{"compound": "ordered Na₀.₇₅Li₀.₂₅TiIrSn", "space_group": "P-43m, No. 215", "method": "LDA", "theoretical energy band gap [eV]": 0.89}
{"compound": "Pd13B2", "space_group": "P-1", "system": "Li substituting for Pd (site 6 of 7), 1 in 26", "method": "r²SCAN", "density of states within about 0.4 eV of the Fermi energy [states/eV per atom]": 0.788}
{"compound": "Pd₂GdO₄", "space_group": "I4₁/a, No. 88", "system": "neutral O vacancy (VO), 28 atoms per supercell", "method": "GGA-PBEsol", "density of states within about 0.4 eV of the Fermi energy [states/eV per atom]": 0.462, "spin polarization near the Fermi level [%]": 4.81, "total spin magnetic moment of the cell [μB]": 27.81, "highest spin moment of any atom [μB]": 6.865}
{"compound": "SnCuCa", "space_group": "P31m, No. 157", "system": "neutral Sn vacancy (VSn), vs. pure elements, 27 atoms/cell", "method": "HSE", "remark": "doubtful: it includes the strain energy of another functional's geometry", "formation energy [eV]": 1.70}
{"compound": "CaPt2AlGe", "space_group": "P4/nmm", "system": "neutral Ge-on-Al antisite, 30-atom cell", "method": "r2SCAN+SOC", "density of states within about 0.4 eV of the Fermi energy [states/eV per atom]": 0.495}
{"compound": "PtLa₄", "space_group": "I4/m, No. 87", "method": "MS0", "remark": "doubtful: the average over energy may be far from the value at the Fermi level itself, and can even change the other way", "density of states within about 0.4 eV of the Fermi energy [states/eV per atom]": 1.236}
{"compound": "Pt2AuGa2", "space_group": "P4/mbm", "system": "(100) surface, 11.1 Å film", "method": "GGA-PBEsol", "surface energy γ [J/m2]": 1.49}
{"compound": "BaRhPdBi2", "space_group": "P-1", "method": "r²SCAN", "lattice parameter a [Å]": 4.912, "lattice constant b [Å]": 4.949, "c-axis lattice parameter [Å]": 10.59}
{"compound": "Zn3GaO4", "space_group": "I-42m", "system": "neutral Zn-on-Ga antisite, 32-atom cell", "method": "LDA", "density of states within about 0.4 eV of the Fermi energy [states/eV per atom]": 0.088}
{"compound": "Zr₂CS MAX phase", "space_group": "P6₃/mmc, No. 194", "system": "(11-20)-oriented surface, t_film = 5.1 Å", "method": "r²SCAN", "mean nearest-neighbour (NN) spacing [Å]": 2.330, "separation of the film's two opposite outermost atomic planes [Å]": 3.915, "minimum interatomic distance [Å]": 2.193}
{"compound": "CuRu₆Ta₅", "space_group": "Immm, No. 71", "system": "(001)-oriented surface, t_film = 13.1 Å", "method": "r²SCAN", "WF [eV]": 4.86}
{"compound": "SrI₂", "space_group": "Pbca, No. 61", "system": "(010)-oriented surface, t_film = 22.7 Å", "method": "PBEsol+D3(BJ)", "remark": "doubtful: it includes the strain energy of another functional's geometry", "surface energy γ [J/m2]": 0.38}